First-principles data

When a (100)-oriented surface of Ga3N2P in C2 (10.1 Å thin film) is calculated with DFT-PBEsol, the ionization potential is 5.63 eV.